DFT results

Ag$_{4}$CaO$_{3}$ (P$\bar{1}$) was studied in DFT (r2SCAN), where its density equals 6.68 g/cm³, its energy above competing phases equals 45 meV/atom, its cohesive energy equals 3.65 eV/atom and its states at Fermi level equals 0.13 per eV per atom.
Within DFT (r2SCAN), MnAg$_{2}$BaO$_{6}$ (P2$_{1}$/m) is found to have a largest atomic moment of 2.40 μB, a magnetisation of 0.00 T and a lead of parallel spins over the best other order of -55 meV per magnetic atom.
Cu2ReCl6 (P-3) was studied in hybrid DFT (HSE06), where its calculated least direct gap equals 2.28 eV.
Na5LiB6O12 (C2) was studied in hybrid DFT (HSE06), where its calculated band gap equals 8.38 eV.
Within r2SCAN+rVV10, CrCo$_{2}$Ge(211) (Fm$\bar{3}$m) is found to have a work function of 4.31 eV.
Within DFT-PBEsol, Be$_{3}$Rh$_{5}$Co$_{4}$ (P4/mmm) (remark: the magnetic order is undecided) is found to have a net moment of 0.00 μB/atom.
ordered Sr$_{3}$Zr$_{0.5}$Ti$_{1.5}$TcO$_{9}$ (I4) was studied in r2SCAN+U, where its largest atomic moment equals 1.48 μB, its magnetisation equals 0.00 T and its lead of parallel spins over the best other order equals -288 meV per magnetic atom.
Within r2SCAN+rVV10, V$_{4}$Nb$_{8}$Ta$_{3}$MnS$_{8}$ (P4mm) (remark: the magnetic order is undecided) is found to have a largest atomic moment of 3.50 μB, a magnetisation of 0.00 T, a size of the spin polarisation at Fermi level of 0.00 % and a lead of parallel spins over the best other order of -2.7 meV per magnetic atom.
The (100) surface of CrTc2O2F7 (C2/c) was studied in r2SCAN+U, where its surface energy equals 0.85 J/m2.
Within DFT (r2SCAN), AlCdSrF$_{7}$ (Pbca) is found to have a density of 4.78 g/cm³, an energy above competing phases of 8 meV/atom and a cohesive energy of 4.84 eV/atom.
AlNi$_{2}$BiO$_{6}$ (Pbcm) was studied in r2SCAN+U+rVV10, where its volume equals 10.1 Å³/atom.
Cr3Se4 (R-3) was studied in DFT (r2SCAN), where its largest atomic moment equals 2.80 μB, its magnetisation equals 0.00 T and its lead of parallel spins over the best other order equals -85 meV per magnetic atom. Measurements on Cr3Se4 (C2/m) find an ordered moment of 4 μB (for Cr, 4.2 K, Cr I site).